Computed values

formula & system & theory & result \\
\hline
gaseous TeF⁻ & singlet, anion of: tellurium monofluoride & ωB97X-D3(BJ) & Te-F distance 2.001 Å \\
gaseous TeF2 & name: tellurium difluoride & ωB97X-D3(BJ) & Te-F distance (center to ligand) 1.891 Å; F-Te-F angle 95 degrees \\
gaseous TeF & name: tellurium monofluoride & ωB97X-D3(BJ) & Te-F distance 1.907 Å \\